Computed values

r²SCAN run on near-interface Si dangling bond backed by three Si, Al2O3 on Si(001), 0.5 Å into the Si from interface 2, the lower (001) face of Si against Al2O3, total charge 0, reaction: Si• + NH3 → Si-NH2 + H (remark: one path at one site in one model; the bonds that change differ from those named; the end is hardly a minimum; the products have a lower arrangement; not checked against measurements) finished: reverse barrier = 0.01 eV
r²SCAN run on S at the Σ11 (113)[1-10] symmetric tilt grain boundary in fcc Au, one solute atom per 0.71 nm² (remark: only its sign was checked against measurements) finished: effect of solute on work of separation, per solute atom, Rice-Wang (positive = cohesion-enhancing, negative = embrittling), ground-state solute site on either fracture surface = -1.67 eV, solute-induced change in work of separation, with the solute at its most stable site on either fracture surface = -0.38 J m⁻²
r2SCAN on r2SCAN+rVV10 geometries run on aminated m-HfO2(001) with 3.8 bridging NH2/nm² and 3.8 bridging OH/nm², F atom (in F2N; bonded to N; F-N 1.39 Å) of reacted NF3 (split into F2N (on N) and F (on Hf)), adsorption density 0.95 nm⁻² (remark: the surface is metastable, as it has a lower form; other products may be lower) finished: Bader atomic charge q(F) in the electronic ground state = -0.34 e
r²SCAN run on cubic Y2O3 in Ia-3, cubic, nearest-neighbor V_Y–H_i pair, charge -2, C1 symmetry, local vibrational mode: the highest of 3 found about its light atoms, mainly a stretch of O-H finished: kinetic energy distribution (KED) fraction for the H atom in the defect = 0.94, squared amplitude of the normalised mass-weighted eigenvector on one O atom at a distance of 0.97 Å from the defect H = 0.06, angle of the mode eigenvector to a ⟨111⟩ axis at the defect's hydrogen atom = 10 °
r2SCAN with semicore states run on amorphous mixed oxide of indium, gallium and zinc in the atomic proportions 3:1:1, O atom (bonded to 3 In at 2.09 to 2.17 Å), quenched sample no. 6, free of defects (remark: such values missed their lab check; a learned potential made the glass) finished: C_Q(¹⁷O) = 5.34 MHz
PBE0-D3(BJ) on r2SCAN+rVV10 geometries run on amorphous HfSiO4 network, reaction Hf-O + CH3OH → Hf-OCH3 + H-O of one molecule with one Hf-O bond, for one 2.11 Å bond chosen as representative, with 6 O around the Hf under attack and 1 Si plus 2 Hf around the leaving O, at 92° and 135° to the bond (remark: not checked against measurements; a learned potential made the glass; the search is unsure in glasses with a metal) finished: ΔE(free molecule + empty glass → pre-reaction complex) = 0.37 eV
r2SCAN-D4//ωB97X-D3(BJ) run on reactant complex of the gas-phase abstraction Ti(N(CH3)2)2Cl2 + Cl → Ti(CH3NCH2)(N(CH3)2)Cl2 + HCl, doublet spin state (remark: not checked against measurements) finished: H − H(separated reactants) at 298 K = -179.6 kJ mol⁻¹
HSE06 run on interstitial O near the interface of amorphous Al2O3 on amorphous In3GaZn2O8, 2.8 Å into the amorphous In3GaZn2O8 from interface 1, bonded to 1 In + 1 O + 1 Zn at charge +2, bonded to 1 Al + 2 In + 1 Zn at charge -2 (remark: one site in one model; its depth differs with its charge) finished: total spin magnetic moment (q = -2) = 0.00 μB, length of the shortest bond formed by the O atom, with Al, charge state -2 = 1.740 Å, intrinsic atomic orbital charge, O atom, q = -2 = -0.94 e
HSE06 run on O vacancy near the interface of orthorhombic HfO2(100) on amorphous Al2O3, within a-Al2O3, 4.2 Å beyond interface 1, first shell of 3 Al (remark: one site in one model) finished: total spin magnetic moment (q = +2) = 0.00 μB, d(Al–Al), shortest across the vacancy in the +2 charge state = 3.35 Å
r2SCAN+rVV10//rev-vdW-DF2 run on CH2NH adsorbed on the Al/Ru-terminated RuAl(110) surface (remark: the same calculation in rev-vdW-DF2 missed its lab check on binding energies; the slab's lower magnetic state isn't used) finished: ΔG_ads (harmonic approximation, 200 °C, 10 Pa) = -0.88 eV, ΔG_ads (harmonic approximation, 300 °C, 10 Pa) = -0.61 eV, ΔG_ads (harmonic approximation, 400 °C, 10 Pa) = -0.34 eV
rev-vdW-DF2 run on bond cleavage in Al(CH3)2Cl* yielding Al(CH3)2* and Cl* on the Al/Ir-terminated (110) facet of IrAl decorated with Ir adatoms at 15.6 nm⁻², A = 1.02 nm² (remark: the barrier may be far too high, as the path may not begin at the reactant's lowest pose) finished: r(Al···Cl) of the scissile bond in the transition structure = 2.44 Å, magnitude of the TS imaginary frequency with the slab atoms held fixed = 24 1/cm, q_Bader(ads) at the TS = 0.70 e, ZPVE correction to the forward barrier height = 0.01 eV
ωB97M-V//r2SCAN+rVV10 run on defective α-AlF3(01-12) surface with one AlF3 added as an ad-unit, ligand transfer F* + Zn(acac)2 → acac* + ZnF(acac), which hands acac to the added Al atom (originally bonded to 5 F), cell area 1.92 nm² (remark: not checked against measurements; the product has a lower form) finished: ΔE_rxn from the most strongly bound state found to the separated products = 3.16 eV
PBEsol ΔSCF on HSE06+D3(BJ) geometries run on a-HfO2 on monolayer WS2, Hf atom (bonded to 5 O at 1.90 to 2.12 Å; 2.2 Å from the defect's centre; 5.2 Å into the amorphous HfO2 from the interface) at an O vacancy (charge +2; 3.2 Å into the amorphous HfO2 from the interface) in a stack (remark: atoms' shifts narrowly missed their lab check; one small model of the interface; the frozen core made Hf's shifts 21% too large in test molecules) finished: Hf 4f binding energy shift with respect to the same atom without the defect = 0.70 eV, initial-state contribution to the Hf 4f core-level shift relative to the same atom without the defect = 0.75 eV, screening part of the defect-induced Hf 4f core-level shift (same atom, with vs. without the defect) = -0.05 eV
rev-vdW-DF2 run on H occupying an interstitial site under the N-terminated (10-11) surface of epsilon-TaN, H adlayer at 9.5 at./nm² (8 at./cell), most weakly held atom buried at its energetically preferred site 2.15–4.3 Å down, rest of the layer still on the surface finished: wavenumber ν̃ of the lowest of three localised hydrogen vibrations in a static lattice = 1172 1/cm, intermediate frequency among the three frozen-host vibrational modes of the hydrogen atom = 1209 1/cm, highest of the three H normal-mode frequencies in a rigid host = 1475 1/cm
rev-vdW-DF2 run on clean monoclinic ZrO2(001), ordered monolayer of the phosphonic acid C10H6F17O3P (R-PO(OH)2 → RPO3H* + H*, R = 1H,1H,2H,2H-perfluorodecyl, H* on a surface anion), coverage 2.48 molecules nm⁻², 2 per surface cell (remark: not checked against measurements; the surface may rebuild to a lower form; protons moved, so the layer isn't quite the equation's product; includes a rearrangement of the surface) finished: energy of reaction per attached molecule starting from the unfunctionalised substrate and the gas (negative if downhill) = -4.27 eV, reaction energy per unit area relative to the uncoated surface and gas-phase molecules (negative = favorable) = -10.6 eV/nm²
r2SCAN with semicore states run on amorphous In-Ga-Zn oxide (In:Ga:Zn = 2:1:2), Zn atom (bonded to 4 O at 1.96 to 2.00 Å), defect-free, quenched sample 6 (remark: such values missed their lab check; a learned potential made the glass) finished: ⁶⁷Zn quadrupole coupling constant (C_Q) = 12.3 MHz